Calculated properties

monoclinic Sn4PtS10 (C2/m, No. 12), freestanding sheet, thickness 1 layer; HSE06+D3(BJ) (remark: doubtful: differences from other cells or methods may come from unequal k-meshes, smearings or other settings); calculated bandgap 2.49 eV